Q: What does harmonic transition-state theory on r2SCAN+rVV10//rev-vdW-DF2 give for the reaction Ru(cymene)(chd)* → Ru(cyclo[CH2CHCHCHCHCH])(cymene)* + H* on Ru(0001) precovered with 5.0 H per nm² (1.59 nm² cell, chd: 1,3-cyclohexadiene, cymene: p-cymene) (remark: the same calculation in rev-vdW-DF2 missed its lab check on clean surfaces' barriers; the search may have missed a lower arrangement of the layer; any barrier to entering the layer is left out; may be too fast, as any rise to the separated fragments isn't counted)?
A: The log10 of the reactive uptake coefficient at 300 °C, excluding site blocking by the layer is 0.0.

Task: estimate the harmonic transition-state theory on RPBE//rev-vdW-DF2 result for the bond-breaking step NH3* → NH2* + hydrogen adatom on molybdenum (110) with a preadsorbed CO density of 12.5 nm⁻² (1.12 nm² surface supercell) (remark: any barrier to entering the layer is left out).
Answer: log10 of the reactive uptake coefficient at 300 °C, excluding site blocking by the layer -16.7